Q: What does r2SCAN+rVV10 give for layered hexagonal (held flat) AlN with Cr on 25% of the cation sites (stress-free, one quasi-random Al36Cr12N48 cell) (remark: the same calculation in HSE06 missed its lab check; an electronic state is unsure)?
A: The computed band gap (counting any defect levels) is 0.3 eV.

Task: estimate the DFT (r2SCAN) result for Zn/Hf co-doped rocksalt AlN with 16.7% Zn and 16.7% Hf on the cation sites (0 GPa, Al₃₂Zn₈Hf₈N₄₈ quasirandom supercell, single configuration) (remark: the same calculation in HSE06 missed its lab check).
Answer: computed band gap (counting any defect levels) 2.0 eV

Q: What does HSE06 on r2SCAN+rVV10 geometries give for perovskite-phase CaTiO₃ with Sn occupying 6 of the Ti sites in 8 formula units (single stress-free SQS cell, P21) (remark: not checked against measurements)?
A: The computed band gap is 4.7 eV.

Q: What does HSE06 on r2SCAN+rVV10 geometries give for Hf₀.₂₅Zr₀.₇₅O₂, polar orthorhombic Pca21 structure, O sublattice 4.69% vacant with no charge compensation (0 GPa, Zr₂₄Hf₈O₆₁ quasirandom supercell, single configuration) (remark: not checked against measurements)?
A: The computed band gap (counting any defect levels) is 2.2 eV.

Task: estimate the HSE06 on r2SCAN+rVV10 geometries result for polar orthorhombic (Pca21) Hf0.5Zr0.5O2 with Fe on 12.5% of the cation sites and compensating vacancies on 3.12% of the O sites (stress-free, one quasi-random Hf14Zr14Fe4O62 cell, uniform polarization reversal through the tetragonal structure).
Answer: computed band gap (at the transition state) 3.7 eV

Q: What does HSE06 on r2SCAN+rVV10 geometries give for O-deficient monoclinic HfO₂ (P21/c) with 3.12% of O sites vacant and uncompensated (in its most stable orientation for a coherent match to the (001) plane of the polar polymorph under -2% biaxial strain, Hf₃₂O₆₂ supercell) (remark: not checked against measurements)?
A: The computed band gap (counting any defect levels) is 2.0 eV.

Q: What does DFT (LDA) give for tetragonal-phase Hf₀.₅Zr₀.₅O₂ with space group P42/nmc (in-plane lattice fixed to the polar phase's (001) plane at -3% biaxial strain, most stable orientation of this phase, one Hf₁₆Zr₁₆O₆₄ special quasirandom structure) (remark: not checked against measurements)?
A: The computed band gap is 4.1 eV.

Q: What does DFT (PBEsol) give for (La, Ta) co-doped monoclinic ZrO₂ (P21/c) with 6.25% La and 6.25% Ta on the cation sites (0 GPa, Zr₂₈La₂Ta₂O₆₄ quasirandom supercell, single configuration) (remark: not checked against measurements)?
A: The computed band gap (counting any defect levels) is 3.5 eV.

Q: What does HSE06 on r2SCAN+rVV10 geometries give for antipolar orthorhombic HfO₂ (Pbca) with 6.25 cat.% Y, 3.12 cat.% Ce and charge-compensating oxygen vacancies (1.56% of O sites) (0 GPa, Hf₂₉Y₂CeO₆₃ quasirandom supercell, single configuration) (remark: not checked against measurements)?
A: The computed band gap (counting any defect levels) is 3.6 eV.

Q: What does HSE06 on r2SCAN+rVV10 geometries give for wurtzite AlN doped with 8.33% Lu on the cation sites ((0001) film biaxially strained by 0%, one Al₄₄Lu₄N₄₈ SQS, P reversal in 48 f.u., lowest path found, path unconstrained)?
A: The computed band gap (at the transition state) is 4.7 eV.

Task: estimate the r2SCAN+rVV10 result for Zn-doped tetragonal (P42/nmc) Hf₀.₅Zr₀.₅O₂ with Zn on 9.38% of cation sites and compensating vacancies on 4.69% of O sites (0 GPa, Zr₁₅Hf₁₄Zn₃O₆₁ quasirandom supercell, single configuration) (remark: not checked against measurements; the tetragonal cell is distorted, and is tetragonal only on average).
Answer: computed band gap (counting any defect levels) 4.2 eV

Q: What does r2SCAN+rVV10 give for AlN with dual cation substitution by Zn (12.5%) and Mo (4.17%) in the layered-hexagonal (h-BN-type) phase, layers held planar (0 GPa, Al₄₀Zn₆Mo₂N₄₈ quasirandom supercell, single configuration) (remark: the same calculation in HSE06 missed its lab check; a structure has almost no gap, so the k-mesh may be too coarse)?
A: The computed band gap (counting any defect levels) is 0.0 eV.